DFT results

crystal	case	functional	strongest attractive force pulling the hydrogen atom back towards the surface [eV/Å]	height gained by the hydrogen atom at the force maximum [Å]	polar emission angle as the H comes clear of the surface [degrees]	E_kin,∥(H) on clearing the surface [eV]	kinetic energy of the substrate when H clears the surface [eV]	max atomic displacement (slab atoms, at the time of H escape) [Å]
Si(110)–H (one H per top Si atom) modified by 6.4 nm⁻² of added H	recoil ejection of H from the surface, outermost H atom with 1 H-Si bond to the surface, 4.058 eV recoil along the outward surface normal, 1.25 nm² cell, 0 K, single trajectory	r2SCAN molecular dynamics	3.09	0.62	29	0.06	0.07	0.21